{"compound": "gas-phase dissociation InMe(dmae) → In(dmae) + CH3", "system": "dmae: 2-dimethylaminoethoxo", "method": "PBE0-D3(BJ)//ωB97X-D3(BJ)", "remark": "not checked against measurements", "bond dissociation energy (BDE) at 0 K [eV]": 0.78}
{"compound": "the gas-phase ion-pair formation e⁻ + IrH(CO)2 → IrH(CO)⁻ + CO⁺ + e⁻", "method": "ωB97M-V//ωB97X-D3(BJ)", "remark": "not checked against measurements; includes a large, rough spin-orbit shift", "thermochemical reaction threshold ΔE(0 K) [eV]": 14.11}
{"compound": "Pd2B", "space_group": "Pnnm", "method": "RPBE", "remark": "not checked against measurements", "areal ballistic conductance for transport normal to the (001) plane [×10¹⁵ S/m²]": 0.434, "areal ballistic conductance for transport normal to the (100) plane [×10¹⁵ S/m²]": 0.590, "areal ballistic conductance for transport normal to the (010) plane [×10¹⁵ S/m²]": 0.858, "areal ballistic conductance for transport normal to the (110) plane [×10¹⁵ S/m²]": 0.699, "areal ballistic conductance for transport normal to the (101) plane [×10¹⁵ S/m²]": 0.518, "areal ballistic conductance for transport normal to the (011) plane [×10¹⁵ S/m²]": 0.550}
{"compound": "the reaction CC(CF3)O* → CF3CO* + C* on Ir(111)", "method": "rev-vdW-DF2", "remark": "not checked against measurements", "reaction energy for separately adsorbed reactants and products [eV]": -0.12}